Rh3Hf2Y2 (R-3m, no. 166)
functional: WC
mean density of states in a window of roughly ±0.2 eV centred on EF: 0.630 states/eV per atom